I-42d CdSnAs2(100) on I-42d CdSnP2(100), fit 2 by r2SCAN+rVV10 with HSE06 band edges (remark: not checked against measurements) => valence offset (film less substrate) 0.44 eV, conduction offset (film less substrate) -0.57 eV
Hf2Pd/6H-SiC(000-1) stack by r2SCAN => interface energy 1.07 J/m²
Cr(110) on layered boron nitride-structured BN(0001) by r2SCAN+rVV10 => spacing 2.30 Å
Al3Sc(111) on corundum-structured Al2O3(01−12) by r2SCAN+rVV10 with HSE06 band edges => electron barrier 3.38 eV